Within vdW-DF-cx, the (100) surface of t-zirconium oxide (9.0 Å thick film) is found to have a valence band maximum below the vacuum level of 5.2 eV.

Within HSE06@PBE, the (111) surface of diamond cubic Si (Fd-3m) (9.4 Å film, hydrogen-capped) is found to have a valence band maximum below the vacuum level of 5.2 eV.

Within rev-vdW-DF2, CuSnO$_{2}$ (P4mm) is found to have an electronic DOS in a window of about ±0.2 eV centered on the Fermi energy of 0.454 states/eV per atom and a mean Fermi speed of 3.276 10⁵ m/s.

Within DFT-r2SCAN, ordered W$_{0.75}$Mo$_{0.25}$Te$_{2}$ (Pm) is found to have an electronic DOS in a window of about ±0.4 eV centered on the Fermi energy of 0.263 states/eV per atom.

Na$_{2}$TaBiO$_{6}$ (P4/mmm) was studied in DFT-PBE (remark: doubtful), where its electronic DOS in a window of about ±0.4 eV centered on the Fermi energy equals 0.119 states/eV per atom.

Experiment gives bulk RbI (NaCl structure, Fm-3m) a band gap of 6.3 eV. Within DFT-HSE06, the (110) surface of CsCl-type RbI (Pm-3m) (18.5 Å film) is found to have a calculated band gap E$_{g}$ of 4.2 eV.

A neutral Sn vacancy (12-fold site) in La3Co4Sn13 (Pm-3n) (40-atom cell, from the pure elements) was studied in PET-OMat-S (machine-learned potential), where its formation enthalpy equals 0.2 eV.

Within BLYP, BeSnP$_{2}$ (I$\bar{4}$2d) (remark: doubtful: it includes the strain energy of another functional's geometry) is found to have a formation enthalpy of -0.3 eV/atom.

$\mathrm{Ga_{Si}}$ in tetragonal tungsten silicide (I4/mmm) (on 1 of 18 sublattice sites) was studied in optB88-vdW, where its electronic DOS in a window of about ±0.4 eV centered on the Fermi energy equals 0.170 states/eV per atom.

Within DFT-PBE, $\mathrm{La_{Y}}$ in scheelite-type yttrium chromate(V) (on 1 of 4 sublattice sites) is found to have a substitution energy of 0.2 eV.

Within DFT-r2SCAN, the (11$\bar{2}$0) surface of LuScPt$_{2}$Bi$_{2}$ (R3m) (4.7 Å thick film) is found to have an electron affinity of 3.6 eV.

$\mathrm{Au_{Ni}}$ in NiSi$_{3}$P$_{4}$ (I$\bar{4}$2m) (on 1 of 4 sublattice sites) was studied in rVV10, where its calculated maximum bandgap in the neighbourhood of the Fermi energy equals 0.377 eV and its calculated occupied-unoccupied gap equals 0.000 eV.

Within DFT-PBEsol, $\mathrm{P_{As}}$ in lautite (CuAsS) (25% P doping) is found to have an electronic DOS in a window of about ±0.4 eV centered on the Fermi energy of 0.114 states/eV per atom.

$\mathrm{V_{F}}$[0] (site 1 of 3) in indium(I) tetrafluoroborate (Pnma) (calculated in a cell of 24 atoms) was studied in revTPSS, where its total spin magnetic moment of the cell equals 1 μ_B and its maximum local spin moment equals 0.212 μ_B.

RuNiSi$_{2}$ (P2$_{1}$) (biaxially strained by -2% in the (001) plane) was studied in DFT-PBEsol, where its a-axis lattice constant equals 4.468 angstrom, its b lattice parameter equals 4.510 angstrom and its c-axis lattice parameter equals 4.652 angstrom.

Within WC, the (0001) surface of elemental ruthenium (4.2 Å thick film) is found to have an electronic DOS in a window of about ±0.2 eV centered on the Fermi energy of 1.323 states/eV per atom.

Ir$_{3}$TeSe$_{5}$ (Cm) was studied in DFT-PBE, where its formation enthalpy equals -0.3 eV/atom.

In the lab, bulk InP (F-43m) shows a band gap of 1.41 eV (direct). Within revPBE, the (110) surface of zinc-blende InP (F-43m) (8.4 Å film) is found to have a calculated band gap E$_{g}$ of 1.3 eV.

Sr$_{2}$HfTiO$_{6}$ (P4mm) was studied in DFT-PBEsol, where its volume per atom equals 13 Å³ per atom.

Within PBE+D3(BJ), a freestanding sheet of HfPt$_{3}$S$_{3}$Se$_{5}$ (Pm) (thickness of 2 layers) is found to have a cleavage energy of 0.5 J/m2.

Ba$_{2}$SrHf$_{3}$O$_{9}$ (Cmmm) was studied in DFT-PBEsol, where its volume per atom equals 14 Å³ per atom.

When Pd2Si (P-62m) is measured, a = 6.49, c = 3.45 Å (C22 type). dipalladium silicide (P$\bar{6}$2m) was studied in DFT-PBEsol, where its a-axis lattice constant equals 6.480 angstrom and its c-axis lattice parameter equals 3.432 angstrom.

Within r2SCAN+D3(BJ), Bi substituting for Ge in GeSiC2 (P-6m2) (1 in 9) is found to have an a-axis lattice constant of 3.150 angstrom, a c-axis lattice parameter of 7.444 angstrom, a mean dopant–neighbour distance over the 3 closest atoms of 2.137 angstrom and a per-atom volume change ΔV/V$_{0}$ of 6.550 %.

A sheet of InS (P63/mmc) (1 layer) was studied in PBE+D3(BJ), where its cleavage energy equals 0.3 J/m2.